DFT results

According to transition-state theory on HSE06-D3(BJ)//r2SCAN+rVV10, isopropanol adsorbed on amorphous HfO2 with 6.7 OH per nm² (1.19 nm² cell, gas at 10 Pa) (remark: not checked against measurements; one patch of a glass that a learned potential made) has a base-10 logarithm of the equilibrium fractional coverage of the intact adsorbate at 250 °C, without reactions of -1.8.

At the HSE06 level, oxygen vacancy with incorporated fluorine near the interface between amorphous Al2O3 and the amorphous In3GaZn2O8 beneath it (0.6 Å from interface 2 on the amorphous In3GaZn2O8 side) (remark: one site in one model; a lower structure may be missing; not checked against measurements) shows a F dissociation energy to interstitial F 5.9 Å into a-In3GaZn2O8, E_F at the VBM of a-In3GaZn2O8 of 2.23 eV, an E_b (positive if bound) vs. interstitial F 5.9 Å into amorphous In3GaZn2O8, E_F at mid-gap of amorphous In3GaZn2O8 of 2.23 eV and an E_b(F) referenced to F interstitial 5.9 Å inside a-In3GaZn2O8, bound > 0, E_F = E_C of a-In3GaZn2O8 of 2.23 eV.

According to CCSD(T)//ωB97X-D3(BJ), the GeFBr2⁻ + Br dissociation channel of electron attachment to an isolated GeFBr3 molecule (remark: not checked against measurements) has a thermochemical onset at 0 K of -0.64 eV.

At the HSE06 level, a nitrogen atom occupying an oxygen lattice site (N_O) in rutile tin dioxide (#136) (electrically neutral, paramagnetic with 1 unpaired e⁻) shows a N–Sn distance to the 3 nearest Sn neighbors of 2.10 Å, a stretching force constant between nitrogen and each of its 3 nearest tin atoms of 9.6 eV/Å², a d(N–O) to the closest O atom of 2.66 Å and a bond-stretching force constant k between N and its nearest O neighbor of 4.7 eV/Å².